formula  space group  case  method  static ε<sub>r</sub>
β-sodium thioantimonate  -  under uniaxial strain of +2% in the [111] direction, other dimensions fixed  PBEsol  14.6
barium hydride  #62  -  PBEsol  10.6